Simulation summary

According to rev-vdW-DF2//r2SCAN+rVV10, the removal of one surface atom as H2S(g) on H/ML-MoS2 at 5.7 H per nm² (1.40 nm² slab cell) (remark: not checked against measurements; an upper bound; this coverage is unstable against its neighbours, or a lower structure was missed) has a minimum removal energy over the sites sampled, any ligands coming from the surface of -1.59 eV. According to r2SCAN+rVV10//rev-vdW-DF2, the reaction AlI* → Al* + I* on Al/Ir-terminated IrAl(110) (remark: the same calculation in rev-vdW-DF2 missed its lab check) has an activation energy from the adsorbed reactant of 0.65 eV and a transition-state energy relative to the gas-phase reactant of -3.34 eV. At the HSE06 level, an O vacancy with added H near the interface of amorphous Al2O3 on amorphous InGaZn4O7 (1.9 Å into the amorphous Al2O3 from interface 1) (remark: one site in one model; a lower structure may be missing; the passivant doesn't stay bonded at the defect; not checked against measurements) shows a defect passivation energy, H2 molecule reference, mid-gap Fermi level of amorphous InGaZn4O7 (negative = energy released) of -1.40 eV. At the r2SCAN on r2SCAN+rVV10 geometries level, a surface Ti atom (bonded to 5 N, and to O of the adsorbate; 0.2 Å above the adsorbate-free surface's top heavy atom) beside intact adsorbed acetone on bare TiN(100) (coverage 0.86 per nm²) shows a Ti Bader charge (ground state) of 2.01 e and a Ti Bader charge (core-hole state, incl. hole charge) of 1.66 e. According to RPBE//r2SCAN+rVV10, the reaction AlCl* + 2 F* → Al vacancy + AlF2Cl(g) at a top Al atom (originally bonded to 5 F) on alpha-AlF3 (01-12), 5-fold coordinated site (1.92 nm² slab cell) (remark: not checked against measurements; a state may be metastable) has an energy change on desorption of the etch product of 2.28 eV. At the HSE06 level, wurtzite Al0.83Sc0.17N with Y on 8.33% of the cation sites (stress-free, one quasi-random Al36Sc8Y4N48 cell) shows a piezoelectrically stiffened longitudinal sound velocity along the c axis of 9.05 km s⁻¹. According to ωB97M-V/SMD//B3LYP-D4 with no outer waters, the aqueous [Ru(NH3)6]³⁺ ion (six-coordinate octahedral, total spin 1/2) has a Wiberg bond order of the Ru–NH3 bond of 0.41. According to r2SCAN+rVV10, a shorted capacitor of polar (Pca21) Hf0.5Zr0.5O2 (001) between Ir(001) electrodes (8 cation planes thick, ordered alloy, fcc Ir strained to fit the film, abrupt single-domain model, polarization counted from cubic fluorite, at the interface that the polarization points away from) (remark: not checked against measurements; the electrode is strained by up to 7.4%; an electrode reconstructed) has a surface density of contacts between the film's Hf and the electrode's Ir of 11.4 per nm², a shortest Hf(film)–Ir(electrode) distance of 3.48 Å and a ⟨d⟩ of Hf(film)–Ir(electrode) contacts of 3.62 Å. At the ωB97X-D3(BJ) level, the homogeneous gas reaction in which GeCl4 and BH3 swap ligands to yield GeHCl3 and BH2Cl shows a reacting Ge-Cl bond length in reactant 1 of 2.11 Å, a Mayer bond index for the Ge-Cl bond that reacts in the first reactant of 1.12, a net charge on the Ge atom in reactant 1 by Hirshfeld partitioning of 0.42 e, a separation between the B and H atoms of the second reactant's reacting bond of 1.20 Å, a MBO of the reacting B–H bond in reactant 2 of 0.98 and a Hirshfeld charge on B in the second reactant of 0.18 e. According to r2SCAN+rVV10, paired Al_Hf and V_O at the 180° DW on (100) in o-Hf0.5Zr0.5O2 (Pca2_1) (tetragonal pattern of opposite sign on the two sides, aligned polar layers, cation types alternating layer by layer along c, two-site defect carrying charge +1 at (0, 0, 0) and (0.25, -0.25, -0.25) in the high-symmetry nonpolar cell, 3-coordinate O position, 1 defect per 51 Å² of DW) (remark: not checked against measurements; the defect partly reverses its neighbours; the defect changes its form as the wall passes; a layer can be half reversed, so the wall's places are only nominal; the wall slides freely from some places; the wall is held partway through a step, so it depends on the defects' spacing; uncorrected for its images' field, which can attract the wall) has a binding energy of the defect to the domain wall, positive for attraction of 1.174 eV. According to r2SCAN, the cubic CaF2 (311) surface (Fm-3m) (fluorite-type structure, 16.4 Å slab, relaxed in the 1×1 cell, a corrugated cut whose sides interlock by 0.82 Å, with F outermost on both sides, for the outermost F atom) has a z − z_bulk (z along the outward surface normal) of -0.15 Å, an in-plane displacement from the bulk position of 0.35 Å, a QTAIM atomic charge of -0.84 e and a minimum F-Ca distance of 2.21 Å. According to r2SCAN, an O atom (bonded to 2 In, 1 Ga and 1 Zn at 1.95 to 2.26 Å) in amorphous In-Ga-Zn oxide (In:Ga:Zn = 1:1:2) (defect-free, quenched sample 6) (remark: such values missed their lab check; a learned potential made the glass) has a nuclear quadrupole coupling constant C_Q of ¹⁷O of -2.62 MHz and an asymmetry η_Q of the quadrupole coupling tensor of 0.85. According to HSE06 (relaxed in HSE06), V_O containing one H in amorphous In_3Sn_1Zn_2O_x (site mean) (remark: a learned potential made the glass; not checked against measurements; in r2SCAN it would probably ionise first at some sites) has a lowest activation energy for one-step transfer of H from metal to oxygen forming OH, charge +1 of 1.15 eV and a min. hopping barrier (single hop), H moving among metals, charge state +1 of 1.47 eV. According to B3LYP-D4/C-PCM, the intermediate in the aqueous cleavage of the Si-C bond of Si(OH)3-CH3 (a cluster model of a low-k organosilicate) by HF (3 further explicit waters, etchant at 1 mol/L, associative path; at this point: adduct) has a length of the Si–C bond to the leaving group of 1.876 Å, a silicon–fluorine distance in the new bond of 1.779 Å and an angle θ between the newly formed bond and the bond to the leaving group (LG) of 91 deg. At the ωB97M(2)//PBE0-D3(BJ) level, the gas-phase reaction Mo2O4I4 → 2 MoO2I2 (remark: not checked against measurements) shows an enthalpy change of dissociation at 298 K of 29.6 kJ mol⁻¹. According to PBEsol, wurtzite AlN with Yb on 16.7% of the cation sites (stress-free, one quasi-random Al40Yb8N48 cell, lowest unconstrained path found for polarization reversal in 48 formula units) (remark: not checked against measurements) has a polarisation switching barrier of 71.9 meV per formula unit. According to HISS, O at an interstitial site in amorphous In-Ga oxide (In:Ga = 1:5 at. ratio) (where at net charge 0 the defect is a peroxide dumbbell, its two O ends bound to Ga at 1.91/2.07 Å and 1.98/2.29 Å respectively) (remark: a learned potential made the glass; not checked against measurements, and a related check on crystals missed; a single hole may be bound too weakly; one site in one model) has a transition level ε(-/0) measured down from the CBM of 1.35 eV, a transition level ε(2-/-) measured down from the CBM of 1.75 eV, a transition level ε(-/0) measured from the VBM of 2.83 eV and a transition level ε(2-/-) measured from the VBM of 2.43 eV. According to ωB97M-V without VV10//ωB97X-D3(BJ), gaseous IrCp2 (name: bis(cyclopentadienyl)iridium) (remark: not checked against measurements) has an α_iso (static, electronic) of 21.4 Å3. According to rev-vdW-DF2, the conversion of Al(N(CH3)2)3* and RhF6* into Al(N(CH3)2)3F* and RhF5* on aluminum/rhodium-terminated RhAl(110) (remark: this method missed its lab check; the path may rise further; a lower minimum lies just before the saddle; only an estimate, as no saddle converged; further bonds break past the saddle; the top lies below the separated reactants or products) has an activation energy E_a (reference: reactants adsorbed separately) of -1.31 eV. At the r2SCAN+rVV10 level, GaN (wurtzite, compensated vacancies, cation sites 4.17% vacant, N sites 4.17% vacant) (Ga46N46 supercell, zero stress, monodomain) (remark: not checked against measurements) shows a 33 component of the piezoelectric stress tensor e of 0.57 C/m2, a 31 component of the piezoelectric stress tensor e of -0.69 C/m2, a 15 component of the piezoelectric stress tensor e of -0.30 C/m2 and an effective thin-film piezoelectric coefficient e31,f of -0.83 C/m2. At the a collision-limit estimate on CCSD(T)//PBE0-D3(BJ) level, the gas-phase reaction GeBr4 → GeBr3 + Br (remark: not checked against measurements) shows a log10(k∞,max/s⁻¹) at 200 °C of -15.6, a log10(k∞,max/s⁻¹) at 300 °C of -9.8 and a log10(k∞,max/s⁻¹) at 400 °C of -5.7. At the PBEsol level, random substitution of tantalum by phosphorus in cubic Ta (Im-3m) (concentration of 6.0 per 100 host sites) shows a typical d_NN(P–P) of 3.86 Å, a typical nearest-neighbor distance from P to Ta of 2.58 Å and a typical d_NN(Ta–Ta) of 2.77 Å. At the r2SCAN level, an H at an O vacancy site in amorphous Ga Zn oxide with Ga and Zn in the atomic ratio 1:1 (charge: +1, H–Zn bonds: 1.54 Å and 1.79 Å, nearest O to H: 2.26 Å) (remark: a learned potential made the glass; this method's wavenumbers just missed their lab check) shows a highest harmonic wavenumber of H of 1991 cm⁻¹ and a Bader net charge on hydrogen of -0.41 e. At the r2SCAN level, a Zn atom (bonded to 4 O; 3.36 Å from the defect) at an O vacancy holding one H (charge +1; as H on metal; the missing O was bonded to 3 Ga; nearest metals Ga at 1.8 Å, Ga at 2.0 Å, Ga at 2.3 Å, Ga at 3.3 Å and Zn at 3.4 Å) in Ga-Zn-O in the amorphous phase (Ga:Zn at. ratio 2:1) (remark: not checked against measurements; a learned potential made the glass; without the cell's charged background, about 0.2 eV higher per unit of positive charge; with the core hole its sign may differ) shows a Zn 1s BE shift (initial state only) vs. mean Zn BE of the defect-free film of 0.13 eV and an initial-state Zn 1s core-level shift (CLS) from the same atom's binding energy in the pristine structure of 0.05 eV. According to r2SCAN+rVV10, H2O2 adsorbed on the (0001) face of β-Si3N4 carrying 6.0 × 10¹⁴ cm⁻² NH2 and 6.0 × 10¹⁴ cm⁻² NH (coverage 0.67 × 10¹⁴ cm⁻², molecular state) has a shortest O-H···N hydrogen bond length, from adsorbate H to acceptor N of 1.73 Å, a maximum change in O–H bond length upon adsorption of 0.035 Å and a largest adsorption-induced change in O-O bond length of 0.006 Å. According to ωB97X-D3(BJ), gaseous Sn(SMe)4 (name: tetrakis(methanethiolato)tin) has a zero-point energy of 4.307 eV. At the r2SCAN level, the aluminum–tin complex (Al_Ga–Sn_Ga) in monoclinic InGaZnO4 (P2/m) (net charge +1, row-wise ordering of Ga and Zn atoms) shows a Bader atomic charge at a single Zn site (distance to defect centre: 2.8 Å) of 1.32 e, a Bader atomic charge at a single O site (distance to defect centre: 3.3 Å) of -1.44 e, a Bader atomic charge at a single Ga site (distance to defect centre: 3.5 Å) of 1.92 e, a Bader atomic charge at a single O site (distance to defect centre: 3.5 Å) of -1.29 e, a Bader atomic charge at a single Ga site (distance to defect centre: 3.6 Å) of 1.92 e and a Bader atomic charge at a single Zn site (distance to defect centre: 4.2 Å) of 1.33 e. According to r2SCAN-D4//ωB97X-D3(BJ), the reaction GeCl2I2(g) + e⁻ → GeCl2I⁺(g) + I(g) + 2e⁻ (remark: not checked against measurements) has a thermochemical threshold E_th(0 K) of 10.56 eV. At the scalar-relativistic r2SCAN level, an isolated neutral Li–S atom pair (spin-polarized (unrestricted), lowest state found) shows a net number of unpaired electrons at 0.05 Å of 1, a net number of unpaired electrons at 0.07 Å of 1, a net number of unpaired electrons at 0.1 Å of 1, a net number of unpaired electrons at 0.125 Å of 1, a net number of unpaired electrons at 0.15 Å of 1 and a net number of unpaired electrons at 0.2 Å of 1. According to HSE06, substitutional Zn on the Mo site in freestanding 2H-MoSe2 monolayer (remark: the spin is unsure; may be a broken-symmetry spin state; such sites, shapes and spins missed their lab check) has a net spin magnetic moment (q = -2) of 2 Bohr magnetons. At the r2SCAN level, AlN (wurtzite), Ca content 16.7% and Si content 16.7% of cation sites ((0001) film, +3% biaxial strain, one Al32Ca8Si8N48 SQS) (remark: the same calculation in HSE06 missed its lab check) shows a computed VBM–CBM gap (counting any defect levels) of 2.65 eV. According to ωB97X-D3(BJ), the pre-reactive complex for the silylation reaction AlF3 + SiHCl3 → Al(SiCl3)F2 + HF in the gas phase (spin singlet) has an entropy difference ΔS vs. free reactants (298 K, 1 bar) of -140.7 J/(mol K), an Al–Cl bond length (additional bond between the reactants) of 2.41 Å, a Mayer bond order (MBO) of the additional Al–Cl bond linking the reactants of 0.44 and a sum of Hirshfeld charges on the atoms of the first reactant of -0.29 e.